First-principles data

Q: What does GLLB-SC give for BiCl<sub>6</sub>Li<sub>2</sub>Tl (space group R-3)?
A: The directional harmonic mean hole mass ⟨1/m<sub>h</sub>*⟩⁻¹ is 0.991 m0.

Q: What does DFT (PBEsol) give for MgO<sub>6</sub>Sc<sub>2</sub>Si (space group P-6m2)?
A: The directional harmonic mean hole mass ⟨1/m<sub>h</sub>*⟩⁻¹ is 1.628 m0.

Q: What does MS2 give for Al<sub>7</sub>P<sub>6</sub>Sb (space group Cm) (external pressure of 2 GPa)?
A: The directional harmonic mean hole mass ⟨1/m<sub>h</sub>*⟩⁻¹ is 0.367 m0.

Task: estimate the DFT (r2SCAN) result for Ag<sub>3</sub>K<sub>2</sub>LiO<sub>8</sub>V<sub>2</sub> (space group P-4) ((001) in-plane biaxial strain of +1%).
Answer: directional harmonic mean hole mass ⟨1/m<sub>h</sub>*⟩⁻¹ 1.638 m0, energy relative to the unstrained structure 0.521 meV atom⁻¹ and mean in-plane stress (negative in compression) 0.646 GPa

Q: What does DFT (r2SCAN) give for Al<sub>6</sub>As<sub>5</sub>InP<sub>2</sub> (space group Imm2) (fixed GaAl<sub>6</sub>P<sub>2</sub>As<sub>5</sub> cell)?
A: The directional harmonic mean hole mass ⟨1/m<sub>h</sub>*⟩⁻¹ is 0.338 m0.

Q: What does WC give for ZnTe (space group P6422) (-1.2% biaxial strain in the (11-20) plane)?
A: The directional harmonic mean hole mass ⟨1/m<sub>h</sub>*⟩⁻¹ is 0.124 m0, the energy relative to the unstrained structure is 2.332 meV atom⁻¹ and the mean in-plane stress (negative in compression) is -1.207 GPa.
Experiment gives unstrained ZnTe (F-43m) a hole mass of 0.65 m_e (298 K).

Q: What does DFT (LDA) give for C<sub>6</sub>H<sub>4</sub>N<sub>2</sub>Se (space group P2<sub>1</sub>/c) (external pressure of 6 GPa)?
A: The directional harmonic mean hole mass ⟨1/m<sub>h</sub>*⟩⁻¹ is 3.096 m0.

Task: estimate the DFT (r2SCAN) result for La<sub>2</sub>NaO<sub>6</sub>Ta (space group P2<sub>1</sub>/c) (+1.5% shear, axes [010] and [001]) (remark: doubtful).
Answer: directional harmonic mean hole mass ⟨1/m<sub>h</sub>*⟩⁻¹ 3.035 m0

Task: estimate the DFT (PBEsol) result for Y3Lu3Ta2O14 (space group C2) (+3.6% shear strain between [010] and [001]).
Answer: directional harmonic mean hole mass ⟨1/m<sub>h</sub>*⟩⁻¹ 1.801 m0, energy relative to the unstrained structure 5.043 meV atom⁻¹ and tangential stress 3.476 GPa

Q: What does DFT (r2SCAN) give for Br<sub>6</sub>CaSi (space group R-3) (remark: doubtful)?
A: The directional harmonic mean hole mass ⟨1/m<sub>h</sub>*⟩⁻¹ is 2.540 m0.

Task: estimate the DFT (PBEsol) result for Hf<sub>2</sub>O<sub>8</sub>SiSn (space group P2/m).
Answer: directional harmonic mean hole mass ⟨1/m<sub>h</sub>*⟩⁻¹ 1.831 m0

Q: What does rev-vdW-DF2 give for Al<sub>3</sub>Ga<sub>5</sub>Se<sub>7</sub>Te (space group P3m1) (external pressure of 3 GPa) (remark: doubtful: the gap is so narrow that the bands may be inverted)?
A: The directional harmonic mean hole mass ⟨1/m<sub>h</sub>*⟩⁻¹ is 0.272 m0.

Q: What does optB88-vdW give for C<sub>5</sub>H<sub>8</sub>S<sub>3</sub> (space group C2/c)?
A: The directional harmonic mean hole mass ⟨1/m<sub>h</sub>*⟩⁻¹ is 3.289 m0.

Q: What does DFT (r2SCAN) give for RbNa5As2 (space group Immm) (remark: doubtful: the gap is so narrow that the bands may be inverted)?
A: The directional harmonic mean hole mass ⟨1/m<sub>h</sub>*⟩⁻¹ is 0.184 m0.

Task: estimate the DFT (r2SCAN) result for high-pressure clinoenstatite (MgO<sub>3</sub>Si) (space group C2/c) (remark: doubtful).
Answer: directional harmonic mean hole mass ⟨1/m<sub>h</sub>*⟩⁻¹ 2.627 m0

Task: estimate the DFT (LDA) result for C<sub>3</sub>H<sub>6</sub>N<sub>8</sub>O<sub>6</sub> (space group P-1) (external pressure of 2 GPa) (remark: doubtful).
Answer: directional harmonic mean hole mass ⟨1/m<sub>h</sub>*⟩⁻¹ 4.125 m0